Calculated properties

Within HSE06+D3(BJ), the H interstitial near the amorphous Al₂O₃/monolayer WSe₂ interface (0.4 Å into monolayer WSe₂ from interface 2, bonded to 1 O in charge state +1 and to 2 Al in charge state -1) (remark: one site in one model; its depth differs with its charge; this method missed its lab check) is found to have a (+1/-1) charge transition level above the VBM of monolayer WSe₂ of 1.30 eV, a (+1/-1) CTL below the CBM of monolayer WSe₂ of 0.45 eV, a +1/-1 trap level above the valence band edge of amorphous Al₂O₃ of 3.49 eV and a thermodynamic transition level (+1/-1), energy below the conduction band minimum of amorphous Al₂O₃ of 1.94 eV.
Within ωB97M-V on a saddle from the learned potential OrbMol-v2, the gas-phase ligand exchange PtH(CH3)(cod) + AlH3 → PtH2(cod) + AlH2(CH3) (cod: 1,5-cyclooctadiene) (remark: not checked against measurements; DFT didn't confirm this saddle) is found to have a transition-state energy without ZPE or thermal corrections vs. the free reactants (singlet route, step 2 of 2) of -93.7 kJ mol⁻¹.
CH3CH(CH3)OH adsorbed on Ru(0001) precovered with 0.6 cymene per nm² (1.59 nm² cell, cymene: p-cymene) was studied in r²SCAN+rVV10//rev-vdW-DF2 (remark: the same calculation in rev-vdW-DF2 missed its lab check on clean surfaces), where its adsorption energy E_ads (negative = bound) equals -1.03 eV.
Tungsten diffusing by the vacancy mechanism in hexagonal NbSi₂ (space group P6₂22, #180) (Nb sublattice, paired with V_Nb, rich limits at the elemental references or the onset of spontaneous vacancy formation, other compounds not considered) was studied in DFT-r2SCAN (remark: this method missed its lab check; diffusion in real samples may be far faster), where its Q with thermal equilibrium vacancies (Nb-rich limit) equals 9.22 eV and its Q with thermal equilibrium vacancies (Si-rich limit) equals 7.62 eV.